{"formula": "interstitial F at the coincidence interface of B20 CoSi(001) with O-terminated α-quartz SiO2(0001)", "case": "one solute atom per 1.54 nm², matched at 8:7 surface cells, rotated by 0°, SiO2 strained by 2.9% and 1.8%", "xc": "RPBE", "remark": "the same calculation in r2SCAN missed its lab check; an idealized interface, with no sites tried inside the SiO2; the partner has distorted; the host has moments that may be an artifact; the interface was relaxed in a higher electronic state; the conductor would break within itself first; the fracture surfaces are metastable; the bare oxygen-rich face may have a lower form", "ΔW_sep per solute atom (Rice-Wang), solute on the CoSi fracture surface, negative for embrittlement [eV]": -1.32}
{"formula": "ordered inverse spinel Zn2SnO4", "sg": "#91", "case": "Sn-site Au", "xc": "DD-RSH-CAM", "remark": "this charge state isn't settled", "d_NN(Au–O) at q = -2 [Å]": 2.14, "Au dopant offset from the lattice site at q = -2 [Å]": 0.03}
{"formula": "diamond cubic Si", "case": "defect pair of a substitutional B impurity and a substitutional S impurity, charge +1, C3v symmetry, local vibrational mode: the only one, 2-fold degenerate", "xc": "HSE06 at r2SCAN's lattice", "harmonic frequency calculated in the 64-atom host supercell with one k-point [cm-1]": 702}
{"formula": "gas-phase reaction BBr3(PMe3) → BBr3 + PMe3", "xc": "ωB97M-V//PBE0-D3(BJ)", "remark": "this method missed its lab check", "BDE at 298 K [kJ mol⁻¹]": 145.8, "Δ_rG (298 K, 1 bar) [kJ mol⁻¹]": 95, "Δ_rG (500 K, 1 bar) [kJ mol⁻¹]": 59, "Δ_rG (700 K, 1 bar) [kJ mol⁻¹]": 23}
{"formula": "SiN_ads → N_ads + Si_ads on the (10-15) surface of ruthenium", "xc": "harmonic transition-state theory on RPBE//rev-vdW-DF2", "base-10 logarithm of the forward reaction rate constant in s⁻¹ at 200 °C": 5.0, "base-10 logarithm of the forward reaction rate constant in s⁻¹ at 300 °C": 6.4, "base-10 logarithm of the forward reaction rate constant in s⁻¹ at 400 °C": 7.4, "log10(k_rev/s⁻¹) at 300 °C, per site at unit coverages": 0.8}
{"formula": "clean Cu(111)", "case": "O atom (bonded to Ru) of intact adsorbed RuO4, coverage 1.14 per nm²", "xc": "r2SCAN ΔSCF on r2SCAN+rVV10 geometries", "remark": "not checked against measurements", "O 1s initial-state shift vs. Ru-bound O in RuO4(g), adsorbate-free surface work function added [eV]": -1.64}
{"formula": "amorphous SiO2 with 4.1 OH/nm²", "case": "reaction C5H13O2Si* + H* → C3H8 + C2H6O2Si* at a full inhibitor layer of trimethoxy(propyl)silane (bound by Si(nPr)(OMe)3 + H* → SiC5H13O2* + CH4O; 2.8 per nm²), 1.45 nm² cell", "xc": "HSE06-D3(BJ)//r2SCAN+rVV10", "remark": "r2SCAN+rVV10 missed its lab check on layers' densities and losses; a higher saddle may lie on the way; one patch of a glass that a learned potential made; the slab has a lower form", "reaction barrier [eV]": 2.67}
{"formula": "a-Si2N2O with coverages of 1.7 nm⁻² for NH2, 3.4 nm⁻² for OH and 3.4 nm⁻² for NH", "case": "etch step (*NH)2(*O)Si(OH) + HCl(g) → (*NH)2(*O)SiCl + H2O(g) (HCl replacing OH), at the Si that starts bonded to O at 1.62, O at 1.66, N at 1.70 and N at 1.73 Å, whose 1.62 Å bond breaks, 1.18 nm² cell", "xc": "r2SCAN+rVV10", "remark": "one patch of a glass that a learned potential made; one site of one small amorphous model; the surface is metastable, as it has a lower form", "position of the slab's highest filled level prior to reaction, with the vacuum level set to zero [eV]": -5.58, "E_LUMO (slab, before reaction, vs. vacuum) [eV]": -1.14, "change in the slab's outward dipole per simulation cell on going from the unreacted surface to the saddle point [e Å]": 0.04, "Hirshfeld partial charge on the reacting silicon in the transition state [e]": 0.52}
{"formula": "C2/m β-Ga2O3 as a free-standing (001) film of 6 cation layers", "case": "indexed on a 12.2 × 3.0 × 5.8 Å cell, 2×1 cell, with 2 HCl taken up on each face per 37 Å² cell", "xc": "r2SCAN+rVV10", "remark": "not checked against measurements", "mean cation–OH bond distance for 2-fold coordinated OH at the surface [Å]": 1.92, "mean Bader charge of surface μ_2-OH [e]": -0.66}
{"formula": "Rh(111) with one Rh atom 4.3 Å below the surface replaced by Mg", "xc": "rev-vdW-DF2", "signed vertical distance of Mg above the clean slab's top atoms [Å]": -4.34, "off-center displacement of Mg [Å]": 0.00, "distance between Mg and the closest Rh atom [Å]": 2.70, "partial charge on Mg from Bader analysis [e]": 1.52, "maximum host-atom displacement [Å]": 0.05}
{"formula": "amorphous SiO2 between Pt(111) electrodes", "case": "model's 72 O atoms bonded to two Si in the amorphous SiO2 in a stack", "xc": "PBEsol on r2SCAN geometries", "remark": "atoms' shifts narrowly missed their lab check; one small model of the interface; the stack has a lower, rebuilt form; the shift's zero is unsure by a few tenths of an eV", "average initial-state O 1s core-level shift relative to the mean line in amorphous SiO2 3 to 5.5 Å from the metal [eV]": -0.01, "lowest O 1s binding energy shift in the initial-state approximation, relative to the average binding energy in amorphous SiO2 at 3–5.5 Å from the metal [eV]": -0.50, "maximum initial-state O 1s core-level shift relative to the mean line in amorphous SiO2 3 to 5.5 Å from the metal [eV]": 0.27}
{"formula": "amorphous indium gallium zinc oxide (In:Ga:Zn = 5:1:6 in atomic ratio) with interstitial oxygen", "case": "at a site where it rests at charge 0 as a peroxide ion, with O bonded to Ga at 1.88 Å, Zn at 1.98 Å, and O bonded to Zn at 1.98 Å, Zn at 2.01 Å, Fermi level at the conduction band minimum, against ½O2", "xc": "HISS", "remark": "a learned potential made the glass; not checked against measurements, and a related check on crystals missed; one site in one model", "formation energy of the defect in the 0 charge state [eV]": 0.48}
{"formula": "ferroelectric LiNbO3", "sg": "R3c", "case": "Ni on Li's site", "xc": "r2SCAN with HSE06 band edges", "remark": "a further charge may be stable; this method missed its lab check", "q_max (stable charge states) [e]": 3, "lowest value of q among the stable charge states [e]": -1}
{"formula": "reduced-density amorphous InGaZnO4 (ρ = 4.75 g cm⁻³)", "case": "Ga atom (neighbours O at 1.84, 1.86 and 1.87 Å; H at 1.57 Å; nearest metal Zn at 3.14 Å; 1.57 Å from the defect) at an O vacancy holding one H (charge -1; as H on metal; the missing O was bonded to 2 In, 1 Ga and 1 Zn; nearest metals Zn at 2.1 Å, Ga at 2.2 Å, In at 2.6 Å, Ga at 3.2 Å and In at 3.2 Å)", "xc": "LAK ΔSCF on r2SCAN geometries", "remark": "not checked against measurements; a learned potential made the glass; it may ionize in a larger cell; metals trap two of the electrons, and in HSE06 such forms are almost never as stable as charge +1; includes a lasting rearrangement of the glass; without the cell's charged background, about 0.2 eV higher per unit of positive charge", "Ga 2p core-level binding energy shift relative to the Ga average in the defect-free film [eV]": -0.22}
{"formula": "amorphous InGaZnO_x (In/Ga/Zn molar ratio 1/1/2)", "case": "In atom (neighbours O at 2.09, 2.16, 2.19, 2.25, 2.27 and 2.29 Å; nearest metal Zn at 3.01 Å; 4.41 Å from the defect) at an O vacancy (charge +1; the missing O was bonded to 1 Ga and 3 Zn; nearest metals Ga at 1.8 Å, Zn at 2.1 Å, Zn at 2.2 Å, Zn at 2.2 Å and In at 2.9 Å)", "xc": "LAK on r2SCAN geometries", "remark": "not checked against measurements; a learned potential made the glass; it may ionize in a larger cell; the isotropic part lacks core polarization; this form is never the stable one in HSE06", "isotropic hyperfine constant A_iso of ¹¹⁵In [MHz]": 70.1, "principal value of A(¹¹⁵In) with the smallest magnitude [MHz]": 68.7, "intermediate-magnitude principal value of the ¹¹⁵In hyperfine tensor [MHz]": 69.1, "largest-magnitude eigenvalue of the In-115 hyperfine matrix [MHz]": 72.4}
{"formula": "amorphous MoO3, OH coverage 4.1 nm⁻² (native MoOx model)", "case": "reaction [C2H5O]* + MoCl5 → Cl* + [C2H5O]MoCl4 at a full inhibitor layer of ethanol (bound by EtOH + OH* → C2H5O* + H2O; 3.4 per nm²), 1.46 nm² cell", "xc": "rev-vdW-DF2//r2SCAN+rVV10", "remark": "not checked against measurements; from a constrained structure, not a true saddle; one patch of a glass that a learned potential made; the products lie above the transition state", "TS energy relative to separated reactants [eV]": -0.64}